Simulation summary

formula; space group; functional; E_f [eV/atom]
YSc2Ir3; P4/mmm; GGA-PBEsol; -0.89